Calculated properties

According to r2SCAN+rVV10, CrSnSe3 [P21/m] has a Bader volume averaged over Cr sites of 11.1 Å3, a Bader volume averaged over Sn sites of 19.6 Å3 and a Bader volume averaged over Se sites of 28.8 Å3. According to DFT (r2SCAN), tetragonal V5Mo4Ni [P4/mmm] has an EFG Vzz (Ni) of -2.22 ×10²¹ V/m², a ηQ(Ni) of 0.00, a Ni quadrupolar coupling constant CQ (absolute value) of 8.71 MHz and a highest nuclear quadrupole resonance frequency of nickel of 4.35 MHz.